Simulation summary

Calculations on monoclinic In<sub>3</sub>Au<sub>5</sub>S<sub>4</sub> (indium gold sulfide) (C2/m, no. 12) with PBE yield a d<sub>avg</sub> (S site to first-shell neighbours) of 2.340 angstrom. Calculations on monoclinic ordered Sn<sub>0.5</sub>Si<sub>0.5</sub>S<sub>2</sub> (C2, no. 5) with PBEsol yield a d<sub>avg</sub> (S site to first-shell neighbours) of 2.194 angstrom. Calculations on monoclinic GaAsP<sub>2</sub>S<sub>6</sub> (P2<sub>1</sub>, no. 4) with rev-vdW-DF2 yield a d<sub>avg</sub> (S site to first-shell neighbours) of 2.131 angstrom. Calculations on monoclinic BiSbS<sub>3</sub> (Cm, no. 8) with PBE+D3(BJ) yield a d<sub>avg</sub> (S site to first-shell neighbours) of 2.770 angstrom. With PBE, we obtain for NaLiMn2S4 (Pm) a d<sub>avg</sub> (S site to first-shell neighbours) of 2.565 angstrom. Calculations on Sb2S3 (C2/m) with r2SCAN+D3(BJ) yield a d<sub>avg</sub> (S site to first-shell neighbours) of 2.737 angstrom. Calculations on monoclinic SnGeBi<sub>2</sub>Sb<sub>2</sub>S<sub>8</sub> (P2, no. 3) with PBE yield a d<sub>avg</sub> (S site to first-shell neighbours) of 2.819 angstrom. With PBEsol, we obtain for monoclinic GaAlS<sub>3</sub> (gallium aluminum sulfide) (Cm, no. 8) a d<sub>avg</sub> (S site to first-shell neighbours) of 2.374 angstrom.